HSE06 on r2SCAN geometries gives an O atom (bonded to 3 In and 1 Ga; 3.41 Å from the defect) at an O vacancy (charge +2; the missing O was bonded to 2 In and 1 Ga; nearest metals In at 2.6 Å, In at 2.6 Å, Zn at 2.8 Å, In at 2.9 Å and Ga at 3.1 Å) in non-crystalline InGaZnO4 formed by cooling at 270 kelvin per picosecond (remark: such values missed their lab check; a learned potential made the glass) a quadrupole coupling C_Q of ¹⁷O of 2.00 MHz.